{"compound": "amorphous 1:4:1 indium-gallium-zinc oxide", "system": "Ga atom (bonded to 5 O; 3.99 Å from the defect) at interstitial H (charge -1; as H on metal; nearest metals Zn at 1.6 Å, Ga at 1.8 Å, Ga at 2.7 Å, Ga at 3.4 Å and Ga at 3.4 Å)", "method": "r2SCAN meta-GGA", "remark": "such values missed their lab check; a learned potential made the glass; usually not the lowest form at this charge", "⁷¹Ga quadrupole coupling constant (C_Q) [MHz]": 19.0, "EFG tensor asymmetry": 0.64}
{"compound": "methyl-terminated amorphous SiO2 with residual OH (2.8 Si-CH3 and 1.4 OH per nm²), a model of SiOCH", "system": "reaction [C4H12NSi]* + Ru(PhEt)(Et-chd) → [C4H12NSi]Ru(PhEt)* + Et-chd (Ru(PhEt)(Et-chd) = (1-ethyl-1,4-cyclohexadiene)(ethylbenzene)ruthenium) at a full inhibitor layer of bis(dimethylamino)dimethylsilane (bound by SiMe2(NMe2)2 + H* → SiC4H12N* + C2H7N; 0.7 per nm²), lateral cell area: 1.45 nm²", "method": "HSE06-D3(BJ)//r2SCAN+rVV10", "remark": "not checked against measurements; one patch of a glass that a learned potential made; other bonds change too; the slab may have a lower form", "ΔE, separated reactants → separated products [eV]": 1.72}
{"compound": "ordered Hf0.5Zr0.5O2", "space_group": "P-1", "system": "P(O) center, at the 2i position of the ordered alloy, a site surrounded by 1 Hf, 2 Zr and 1 O atoms at 2.20 Å on average", "method": "HSE06 hybrid DFT", "remark": "a further charge may be stable; not checked against measurements", "upper limit of the stable charge-state range [e]": 5, "lowest thermodynamically stable charge state [e]": -1}
{"compound": "CH3CH2CH2CH2 adsorbed on the N/Ti-terminated TiN(100) surface", "method": "rev-vdW-DF2", "remark": "this method missed its lab check", "ΔEf [CH4(g)/H2(g) reference] [eV]": 2.36}